Computed values

1. FeIrO₄ (P2/c): r2SCAN density 8.43 g/cm³, energy above competing phases 49 meV/atom, cohesive energy 5.00 eV/atom, states at Fermi level 0.38 per eV per atom
2. Dy₉B₅S₂₁ (R3): r2SCAN density 5.31 g/cm³, energy above competing phases 23 meV/atom
3. Ag2MgGeS4 (I-4): r2SCAN density 4.10 g/cm³, energy above competing phases 2 meV/atom, cohesive energy 3.53 eV/atom
4. Li₃SbO₄ (P2/c): r2SCAN density 4.55 g/cm³, energy above competing phases -42 meV/atom, cohesive energy 4.35 eV/atom
5. HgAl₂S₄ (I-4): r2SCAN density 4.00 g/cm³, energy above competing phases -32 meV/atom, cohesive energy 3.76 eV/atom; vs experiment: density = 4.11 g/cm³ (tetragonal, chalcopyrite type, X-ray density)
6. Cs₄BaI₅ (I4/m): r2SCAN density 3.94 g/cm³, energy above competing phases 71 meV/atom, cohesive energy 2.78 eV/atom, states at Fermi level 0.53 per eV per atom
7. Ag₂ZnBr₂Cl₂ (Pmn2₁): r²SCAN+rVV10 density 4.68 g/cm³, energy above competing phases 54 meV/atom, cohesive energy 2.75 eV/atom
8. pyrochlore Dy₂V₂O₇: HSE06 density 7.23 g/cm³, energy above competing phases 55 meV/atom
9. V₂MoRe (Fm-3m): r2SCAN density 11.38 g/cm³, energy above competing phases -12 meV/atom, cohesive energy 5.90 eV/atom, states at Fermi level 0.46 per eV per atom
10. Ba₃NiO₄ (R-3c): r2SCAN density 6.02 g/cm³, energy above competing phases 40 meV/atom, cohesive energy 5.14 eV/atom
11. SrY₂S₄ (Pnma): r2SCAN density 3.79 g/cm³, energy above competing phases -37 meV/atom, cohesive energy 5.58 eV/atom; vs experiment: density = 3.82 g/cm³ (orthorhombic, X-ray density)
12. YMg2In3 (P4/mmm): r2SCAN density 5.58 g/cm³, energy above competing phases 42 meV/atom, states at Fermi level 0.46 per eV per atom
13. Ni₇Ge₄ (Imm2): r2SCAN density 8.80 g/cm³, energy above competing phases 26 meV/atom, cohesive energy 4.61 eV/atom, states at Fermi level 0.52 per eV per atom
14. ThTi₂O₆ (C2/c): r2SCAN density 6.43 g/cm³, energy above competing phases 2 meV/atom, cohesive energy 7.21 eV/atom; vs experiment: density = 6.462 g/cm³ (α, synthetic, flux method, X-ray diffraction)
15. Nb₂RuAl₃ (P6₃/mmc): r2SCAN density 6.59 g/cm³, energy above competing phases 23 meV/atom, cohesive energy 5.53 eV/atom, states at Fermi level 0.64 per eV per atom
16. Pb₂TiO₄ (P4₂/mbc): r2SCAN density 7.69 g/cm³, energy above competing phases 20 meV/atom, cohesive energy 5.25 eV/atom